{"formula": "InGaZnO₄ (amorphous)", "case": "H atom (neighbours Zn at 1.66 Å (which has 3 O), Zn at 1.75 Å (3 O); nearest O at 2.69 and 2.70 Å) at an O vacancy holding one H (charge -1; as H on metal; the missing O was bonded to 1 In and 3 Zn; nearest metals Zn at 1.7 Å, Zn at 1.9 Å, Zn at 2.6 Å, In at 3.1 Å and Ga at 3.3 Å)", "xc": "LAK on r2SCAN geometries", "remark": "such values missed their lab check, which had only other elements; a learned potential made the glass; metals trap two of the electrons, and in HSE06 such forms are almost never as stable as charge +1", "quadrupole coupling C_Q of ²H [MHz]": 0.055, "field-gradient asymmetry η": 0.44}